We ran harmonic transition-state theory on rev-vdW-DF2 on the conversion of AlH(N(CH3)3) adsorbed on Co(0001) into surface-bound Al(N(CH3)3) and one hydrogen adatom (remark: this method missed its lab check on barriers) and found that its base-10 logarithm of the per-site reverse rate constant in s⁻¹ at 300 °C and unit coverages is 11.5.
When the reaction SiICH3* → CH3* + SiI* on Mo(110) is calculated with harmonic transition-state theory on rev-vdW-DF2 (remark: this method missed its lab check on barriers; only an estimate, as no saddle converged; a reactant or product has no intact minimum), the base-10 logarithm of the per-site reverse rate constant in s⁻¹ at 300 °C and unit coverages is 2.9.
We ran harmonic transition-state theory on optB88-vdW//rev-vdW-DF2 on the reaction SiI2N(C(CH3)(NCH3))(CH3)* → SiIN(C(CH3)(NCH3))(CH3)* + I* on Ni-terminated δ-Ni2Si(100) (axes b < a < c) (remark: the same calculation in rev-vdW-DF2 missed its lab check on barriers; an adsorbate has partly split) and found that its base-10 logarithm of the per-site reverse rate constant in s⁻¹ at 300 °C and unit coverages is 3.0.
We ran harmonic transition-state theory on RPBE//rev-vdW-DF2 on SiBr4_ads → SiBr3_ads + Br_ads on silicon-terminated tetragonal MoSi2(112) and found that its base-10 logarithm of the per-site reverse rate constant in s⁻¹ at 300 °C and unit coverages is -4.8 and its log10 of the probability of reaction per surface impingement from the gas at 300 °C is -10.4.